Calculated properties

Mo(110) on BaF2(111) (fluorite structure) / r2SCAN+rVV10 (remark: this method failed a lab check: a work of adhesion's change between two substrates) / work of separation: 0.690 J/m² / work of adhesion (at most twice the metal's surface energy): 0.686 J/m² / contact angle: 143 degrees
trigonal BaMg₂As₂(101̄1)/orthorhombic Ba₂PdF₆(111) heterostructure, coincidence cell 2 / r2SCAN+rVV10 with HSE06 band edges / valence offset (film less substrate): 2.51 eV / conduction offset (film less substrate): 0.0608 eV
interface between Cu and InAs(110) / r2SCAN with HSE06 band edges (remark: this method failed a lab check: a barrier's change between two contacts on one III–V crystal; this method failed a lab check: a barrier's change between two nitrides or other such compounds on Si or Ge) / electron barrier: -0.485 eV / hole barrier: 0.735 eV [measured: Cu on InAs: Schottky barrier for holes 0.38 eV ((110) face, 80 K, p-type, atomically clean or etched surface)]
bcc Li(110)/trigonal Ti₂O(011̄1) / r2SCAN+rVV10 / work of separation: 1.55 J/m² / shortest distance across: 1.98 Å / contact potential: -0.331 eV
cubic La₂O₃(110) with a cubic BaMoO₃(110) overlayer / r2SCAN+rVV10 with HSE06 band edges (remark: this method failed a lab check: a barrier's change between two metals on one substrate) / electron barrier: 1.77 eV / hole barrier: 3.14 eV
post-perovskite CaPtO₃(010)/ε-GaSe(0001) heterostructure / r2SCAN+rVV10 with HSE06 band edges / valence offset (film less substrate): 0.618 eV / conduction offset (film less substrate): 1.95 eV
cubic SrO(100)/trigonal Hf₂N₂S(011̄1) / r2SCAN+rVV10 / work of separation: 0.912 J/m² / shortest distance across: 2.12 Å / interface dipole: -2.17 eV
hexagonal Sm(0001)/CsCl-type TmTl(110) / r2SCAN+rVV10 / work of separation: 1.99 J/m² / shortest distance across: 3.08 Å / contact potential: -0.523 eV
cubic ZrO₂(110) with a tetragonal Nb₅Se₄(100) overlayer, coincidence cell 2 / r2SCAN+rVV10 with HSE06 band edges (remark: this method failed a lab check: a barrier's change between two metals on one substrate) / electron barrier: 0.705 eV / hole barrier: 4.29 eV
fcc Cu(111)/tetragonal RbAgO(110) / r2SCAN+rVV10 / shortest distance across: 2.16 Å / interface dipole: 3.12 eV
hexagonal AuSn(101̄1)/tetragonal Cu₂HgSiTe₄(001) / r2SCAN+rVV10 / shortest distance across: 2.63 Å / interface dipole: 0.496 eV
P63/mmc La(0001) on P63/mmc Ru(10-11), fit 3 / r2SCAN+rVV10 / work of separation: 4.00 J/m² / shortest distance across: 2.43 Å / contact potential: -1.66 eV
bcc Ta(110)/cubic CuI(110) / r2SCAN+rVV10 / shortest distance across: 2.57 Å / interface dipole: 0.824 eV
TiNbTe₄ (2L) / r2SCAN+rVV10 (remark: this method failed a lab check: work of separation) / work of separation: 0.367 J/m²
Ru(101̄0)/1L InSe junction / r2SCAN+rVV10 with HSE06 band edges (remark: the sheet didn't stay whole; this method failed a lab check: a barrier's change between two contacts, against spectra) / electron barrier: 1.07 eV / hole barrier: 1.35 eV
hexagonal Ni₃N(112̄1)/cubic TaN(100) / r2SCAN+rVV10 / work of separation: 3.15 J/m² / shortest distance across: 1.97 Å / contact potential: 2.08 eV
tetragonal MgF₂(100)/rhombohedral BaGeF₆(011̄2) heterostructure, coincidence cell 2 / r2SCAN+rVV10 with HSE06 band edges / valence offset (film less substrate): -0.736 eV / conduction offset (film less substrate): 0.340 eV
tetragonal Sn(110)/orthorhombic Cu₃Ge(100) / r2SCAN+rVV10 / work of separation: 1.60 J/m² / shortest distance across: 2.57 Å / contact potential: -0.352 eV
tetragonal LaOCl(001)/rhombohedral TlSbTe₂(101̄4) / r2SCAN+rVV10 / work of separation: 0.266 J/m² / shortest distance across: 3.40 Å / interface dipole: -0.0418 eV
Pm-3m YZn(110) on Fm-3m CaO(100) / r2SCAN+rVV10 / shortest distance across: 2.40 Å / interface dipole: 2.93 eV
2D heterostructure MgI₂/SiH / HSE06 with r2SCAN's spin-orbit shift / calculated lower sheet's gap: 2.91 eV / calculated upper sheet's gap: 4.25 eV
Pnma YScO3(001) on P31c Si3N4(10-10) / r2SCAN+rVV10 / work of separation: 4.17 J/m² / shortest distance across: 1.67 Å / interface dipole: -3.42 eV
Sb₃W gate on HfSiO₄ / DFT-r2SCAN (remark: a learned potential made the glass; this method failed a lab check: effective work function on HfO₂) / effective work function: 4.66 eV
Ru₃Lu gate on HfO₂ / DFT-r2SCAN (remark: a learned potential made the glass) / work function of the parted electrode: 3.22 eV / unrelaxed work of separation: 3.14 J/m²
Hf₃SiO₈ [No. 215] / r2SCAN+rVV10 with HSE06's edges / Schottky barrier for electrons against Al(111) by r2SCAN+rVV10 with HSE06's edges: 2.00 eV / Schottky barrier for holes against Al(111) by r2SCAN+rVV10 with HSE06's edges: 4.06 eV
TiGe2 on InP(110) / DFT-r2SCAN / interface energy: 0.733 J/m²
TiO₂(101) [P4₂/mnm]/orthorhombic GeS(100) heterostructure / r2SCAN+rVV10 with HSE06 band edges / valence offset (film less substrate): -2.56 eV / conduction offset (film less substrate): -0.877 eV
tetragonal NaMgAs(001)/rhombohedral GeTe(112̄0) / r2SCAN+rVV10 / work of separation: 0.435 J/m² / shortest distance across: 2.63 Å / interface dipole: -1.76 eV
fcc Au(111)/monoclinic BiVO₄(110) / r2SCAN+rVV10 / shortest distance across: 2.40 Å / interface dipole: 0.662 eV
Cr(110) on WC-ended W2C(110) (ζ-Fe2N structure) / r2SCAN+rVV10 / work of separation: 4.35 J/m² / work of adhesion (at most twice the metal's surface energy): 4.35 J/m² / spacing: 1.47 Å
zinc-blende AlSb(110)/cubic YN(100) heterostructure / r2SCAN+rVV10 with HSE06 band edges / valence offset (film less substrate): 0.946 eV / conduction offset (film less substrate): 1.44 eV
Pm-3m TlCl(110) on F-43m BN(110) / r2SCAN+rVV10 with HSE06 band edges / valence offset (film less substrate): 1.02 eV / conduction offset (film less substrate): -2.50 eV